Computed values

As-terminated In<sub>0.5</sub>Ga<sub>0.5</sub>As(001) capped with Al<sub>2</sub>O<sub>3</sub>, As atom (bonded to 1 Al at 2.42 Å, 1 Ga at 2.45 Å and 1 In at 2.62 Å; 4.9 Å from the defect's centre; 0.7 Å into the In0.5Ga0.5As from the interface) at an O vacancy (charge 0; 1.0 Å into the amorphous Al2O3 from the interface) in a stack by PBEsol ΔSCF on HSE06 geometries (remark: atoms' shifts narrowly missed their lab check; one small model of the interface; the alloy is an ordered stand-in; includes a wider rearrangement of the stack) → As 3d CLS vs. the mean BE in the defect-free In<sub>0.5</sub>Ga<sub>0.5</sub>As interior -0.40 eV, ΔE<sub>init</sub>(As 3d) relative to the mean binding energy inside defect-free In<sub>0.5</sub>Ga<sub>0.5</sub>As -0.49 eV, total As 3d BE shift minus its initial-state part (ref. mean line inside defect-free In<sub>0.5</sub>Ga<sub>0.5</sub>As) 0.09 eV
GaAs, Au<sub>i</sub>, charge +1, atom: As with 4 Ga at 2.45 to 2.67 Å and 1 Au at 2.55 Å, 2.5 Å from the defect by HSE06 ΔSCF on r²SCAN geometries (remark: such values missed their lab check; one k-point can split like atoms by about 0.3 eV) → ΔE<sub>B</sub>(As 3d) relative to the perfect crystal 0.28 eV